DFT results

Crystal; Symmetry; System; Theory; Result
tetragonal C4 Ge1 Pb2 Si3; I-4m2; using the Sn2Si3C4Ge cell parameters; revTPSS; density of states within about 0.2 eV of the Fermi energy 0.119 states/eV per atom
lonsdaleite-type elemental tin; -; (0001) plane strained biaxially by -1.5%; HSE06 hybrid DFT; "density of states within about 0.2 eV of the Fermi energy 0.009 states/eV per atom; strain-induced change in total energy 5.344 meV/atom; mean in-plane normal stress in the tension-positive convention -1.652 GPa"